First-principles data

PBEsol+D3(BJ) gives the (010) facet of orthorhombic SnSi2CGe2 (space group Imm2, #44) (7.8 Å film) (remark: doubtful: it includes the strain energy of another functional's geometry) an E_surf of 1.27 J/m2.
non-SCC DFTB (tight binding) gives the (100) surface of Si2C (space group Imm2) (9.7 Å film) an E_surf of 1.61 J/m2.
SCAN gives the (11-20) facet of trigonal Al3Sb2As (space group P3m1, #156) (4.3 Å film) (remark: doubtful: it includes the strain energy of another functional's geometry) an E_surf of 0.56 J/m2.
LDA gives the (111) facet of cubic Co (space group Fm-3m, #225) (14.0 Å film) (remark: doubtful: it includes the strain energy of another functional's geometry) an E_surf of 2.97 J/m2. When Co (Fm-3m) is measured, the mean surface energy is 2.282 J/m² (high temperature, near melting point).
SevenNet-l3i5 (machine-learned potential) predicts that the (100) facet of tetragonal In5PAs4 (space group I-4m2, #119) (4.3 Å film) has an E_surf of 0.39 J/m2.
GGA-PBE gives the (100) facet of monoclinic molybdenum cobalt sulfide Mo2CoS4 (space group C2/m, #12) (11.3 Å film) an E_surf of 2.28 J/m2.
r²SCAN predicts that the (110) facet of tetragonal Si2CGe (space group I-42d, #122) (8.8 Å film) has an E_surf of 1.65 J/m2.
AM05 predicts that the (001) facet of rock-salt RbF (space group Fm-3m, #225) (8.6 Å film) has an E_surf of 0.18 J/m2.
GGA-PBEsol gives the (010) facet of orthorhombic SnSiO4 (space group Cmmm, #65) (12.9 Å film) an E_surf of 1.24 J/m2.
LDA gives the (11-20) facet of trigonal hafnium zirconium sulfide HfZr2S6 (space group P-3m1, #164) (4.7 Å film) an E_surf of 0.23 J/m2.
r²SCAN predicts that the (10-10) facet of hexagonal titanium palladium germanide TiPdGe (space group P-62m, #189) (7.6 Å film) has an E_surf of 1.71 J/m2.
SevenNet-0 (machine-learned potential) predicts that the (11-20) surface of SrCaSTe (space group R3m) (8.8 Å film) has an E_surf of 0.56 J/m2.
GGA-PBEsol predicts that the (110) surface of Ti2NbN3 (space group I4/mmm) (4.3 Å film) has an E_surf of 1.45 J/m2.
WC gives the (110) facet of B2 AgSc (space group Pm-3m, #221) (14.4 Å film) (remark: doubtful: it includes the strain energy of another functional's geometry) an E_surf of 1.27 J/m2.
MACE-MPA-0 (machine-learned potential) gives the (11-20) surface of Mg2SSe (space group R-3m) (9.4 Å film) an E_surf of 0.67 J/m2.
r²SCAN predicts that the (100) facet of tetragonal intermetallic MgAg3 (space group I4/mmm, #139) (8.1 Å film) (remark: doubtful: it includes the strain energy of another functional's geometry) has an E_surf of 1.01 J/m2.